First-principles data

Within r2SCAN, an O atom (bonded to 2 In and 1 Zn; 2.98 Å from the defect) at an O vacancy holding one H (charge -1; as H on metal; the missing O was bonded to 2 In, 1 Ga and 1 Zn; nearest metals Zn at 2.1 Å, Ga at 2.2 Å, In at 2.6 Å, Ga at 3.2 Å and In at 3.2 Å) in low-density a-InGaZnO4 (ρ = 4.75 g/cm³) (remark: not checked against measurements; a learned potential made the glass; it may ionize in a larger cell; metals trap two of the electrons, and in HSE06 such forms are almost never as stable as charge +1; includes a lasting rearrangement of the glass; without the cell's charged background, about 0.2 eV higher per unit of positive charge; with the core hole its sign may differ) is found to have an initial-state ΔBE(O 1s) vs. the O mean in the defect-free film of -0.06 eV and an initial-state O 1s core-level shift (CLS) from the same atom's binding energy in the pristine structure of -0.02 eV.